Simulation summary

[PET-OMat-S (machine-learned potential)] AlBP2 (space group R3m, No. 160), +2% [0001] uniaxial strain: minimum optical phonon frequency ω_min at the Γ point (imaginary modes negative) = 163.3 cm^-1, orientation-averaged phonon thermal conductivity at 300 K = 59.76 W/(m·K), 300 K lattice thermal conductivity (LTC) transverse to the c axis = 57.07 W/(m·K), c-axis component of the lattice thermal conductivity tensor at 300 K = 65.13 W/(m·K), lattice thermal conductivity (κxx + κyy + κzz)/3 at 300 K with one isotope per element = 60.55 W/(m·K)
[PET-OMAD-S (machine-learned potential)] A15 Mo3Ge (space group Pm-3n, No. 223): formation energy = -0.21 eV per atom; vs lab value: formation enthalpy -21 kJ/mol
[AM05] WRh2Ni (space group I4/mmm, No. 139): mean density of states in a window of roughly ±0.2 eV centred on EF = 0.921 states/eV per atom, average band velocity magnitude at EF = 3.205 10⁵ m/s
[DFT-r2SCAN] In2Al3As3P2 (space group R3m), -0.5% biaxial strain in the (0001) plane: computed band gap Eg = 1.78 eV
[PET-OMat-S (machine-learned potential)] MgMn3STe3 (space group C2, No. 5) (remark: doubtful): incompressibility = 41 GPa
[DFT-PBEsol] In5Ga2Sb7 (space group I-4m2, No. 119): incompressibility = 45 GPa
[DFT-r2SCAN] CrCuTe4 (space group P2/m, No. 10), biaxially strained by +3% in the (100) plane: lattice constant a = 5.551 Å, unit-cell parameter b = 4.088 Å, lattice constant c = 7.455 Å, calculated density = 6.144 g/cm³, mean nearest-neighbour distance = 2.686 Å, shortest Cu nearest-neighbour distance = 2.599 Å
[HSE06+D3(BJ)] Sc5N4 (space group R-3m): mean density of states in a window of roughly ±0.2 eV centred on EF = 0.283 states/eV per atom
[DFT-r2SCAN] W2CSi (space group Pmc21), on the lattice of Ti2CSi: mean density of states in a window of roughly ±0.2 eV centred on EF = 0.460 states/eV per atom
[DFT-r2SCAN] Rb3CO3F (space group P63/m, No. 176): formation energy = -2.12 eV per atom
[DFT-r2SCAN] MgTaPt2 (space group P4/mmm, No. 123): incompressibility = 181 GPa
[MACE-MPA-0 (machine-learned potential)] ZrTaW2Si2 (space group Fmm2, No. 42) (remark: without LO-TO splitting): highest-frequency Γ mode without LO–TO splitting = 288 cm^-1
[PET-OMat-S (machine-learned potential)] Nb2Mo4RhPt (space group Pmmm, No. 47): V/N = 16.2 Å³/atom
[DFT (LDA)] ZrHfNi2Ge4 (space group P4mm, No. 99): computed band gap Eg = 0.00 eV
[BLYP] Cr2FeAl (space group Pmmm, No. 47) (remark: doubtful: the run may have ended in a false, metastable or unconverged electronic or spin state): mean density of states in a window of roughly ±0.2 eV centred on EF = 1.123 states/eV per atom, average band velocity magnitude at EF = 2.322 10⁵ m/s, largest single-site spin moment (m_max) = 0.000 μ_B
[DFT-r2SCAN] SrCa3Se8 (space group P2, No. 3): computed band gap Eg = 0.73 eV
[Hartree-Fock+SOC] CuHg2GaSe4 (space group I-4, No. 82): computed band gap Eg = 6.50 eV
[DD-r2SCANH] Ag2ZnSiS4 (space group I-4, No. 82): computed band gap Eg = 3.27 eV; vs lab value: Ag2ZnSiS4 (monoclinic, Pc): band gap 3.28 eV (direct)
[DFT-PBEsol] HfNbZn2 (space group Fm-3m, No. 225): formation energy = -0.04 eV per atom
[HSE06+D3(BJ)] Ti3S4Te2 (space group P3m1, No. 156) (remark: without LO-TO splitting): highest-frequency Γ mode without LO–TO splitting = 410 cm^-1
[DFT-HSE06] Na2TlInBr4 (space group P2/m, No. 10): computed band gap Eg = 3.17 eV
[DFT-HSE06] InZrAg (space group P63/mmc, No. 194): V/N = 20.5 Å³/atom
[PET-OMAD-S (machine-learned potential)] GaAlB2N4 (space group R3m, No. 160): minimum optical phonon frequency ω_min at the Γ point (imaginary modes negative) = 117.8 cm^-1, orientation-averaged phonon thermal conductivity at 300 K = 36.09 W/(m·K), 300 K lattice thermal conductivity (LTC) transverse to the c axis = 44.40 W/(m·K), lattice thermal conductivity (κxx + κyy + κzz)/3 at 300 K with one isotope per element = 37.56 W/(m·K)
[DFT-HSE06] SrAgZnSi2 (space group I-4m2, No. 119): computed band gap Eg = 0.00 eV